Calculated properties

r2SCAN on HSE06 geometries run on BN (F-43m), C on B's site next to interstitial H, charge +1, spin 1/2, about C3v symmetry, nucleus: B with 4 N at 1.54 to 1.62 Å, 2.58 Å from the atom with the most spin, mean of 6 alike (remark: in a test radical the isotropic part was over 25% off the all-electron value) finished: isotropic ¹¹B hyperfine coupling constant = 4.23 MHz, axial part b of the boron-11 hyperfine tensor (where A∥ = a + 2b) = 1.18 MHz